Computed values

gaseous GeCl2(NHMe2), name: dichloro(dimethylamine)germanium
functional: ωB97M-V//ωB97X-D3(BJ)
Ge-centred 4p character of the orbital holding the additional electron in the fragmented anion: 90 %
Cl-centred 3p character of the orbital holding the additional electron in the fragmented anion: 7 %
root-mean-square radius of the orbital occupied by the excess electron in the dissociated anion: 1.9 Å